step RuH* + H* ⟶ H2* + Ru* on the Ru(0001) slab by harmonic transition-state theory on rev-vdW-DF2 (remark: this method missed its lab check on barriers) -> log10 of the forward rate constant in s⁻¹ (200 °C, per site at unit coverages) 7.9, log10 of the forward rate constant in s⁻¹ (300 °C, per site at unit coverages) 9.1, log10 of the forward rate constant in s⁻¹ (400 °C, per site at unit coverages) 9.9, log10 of the backward rate constant in s⁻¹ (300 °C, per site at unit coverages) 12.7
reaction AlH3(N(CH3)3)* → AlH3* + N(CH3)3* on Mo(110) precovered with 10.7 F per nm², 1.12 nm² cell by harmonic transition-state theory on r²SCAN+rVV10//rev-vdW-DF2 (remark: the same calculation in rev-vdW-DF2 missed its lab check on clean surfaces' barriers; the layer rearranges into a higher form than its reference, and a lower one may exist; an adsorbed state may be short-lived; it may split as it lands; the layer has a lower arrangement that the search missed; the barrier may be too high, as the path starts above the reactants' lowest state; only an estimate, as no saddle converged; may be too fast, as any rise to the separated fragments isn't counted) -> log10 of the forward rate constant in s⁻¹ (200 °C) -5.6, log10 of the forward rate constant in s⁻¹ (300 °C) -2.2, log10 of the forward rate constant in s⁻¹ (400 °C) 0.1